First-principles data

PBEsol predicts that O9 Sr3 Ti2 Zr1 [No. 164] has a G_H of 104.9 GPa, an aggregate Young's modulus Y (VRH) of 262.4 GPa, an elastic stiffness c11 of 312.2 GPa, an elastic stiffness c12 of 105.8 GPa and an elastic stiffness c13 of 112.6 GPa.